At the DFT-HSE06 level, In2Ga2AsSb2P [Pm] (remark: doubtful: the gap is so narrow that the bands may be inverted) shows a hole mass (harmonic mean over directions) of 0.072 m_e.
According to SG4, CuAl2W [P4/mmm] (using the WPt2Cu cell parameters) has a density of states within about 0.2 eV of the Fermi level of 0.534 states/eV per atom.
At the DFT-PBEsol level, Ga2S2Te [I41md] shows a volume of 25.1 Å³/atom.
According to LC-ωPBE, AlIn4Sb5 [I-4m2] has a computed smallest direct gap of 4.713 eV.
At the DFT-PBEsol level, NiFeMn2 [Pmm2] (P = 2 GPa) (remark: without LO-TO splitting) shows a top optical phonon of 340 cm-1.
At the DFT-HSE06 level, SnTi2Hf [Pmmm] shows a lowest optical phonon at the zone centre (negative if imaginary) of 107.2 cm⁻¹.
According to DFT-HSE06, CuAgAu2 [Cmmm] has a volume of 16.3 Å³/atom.
At the M06-SX level, GaScN2 [P4/nmm] shows a computed smallest direct gap of 1.781 eV.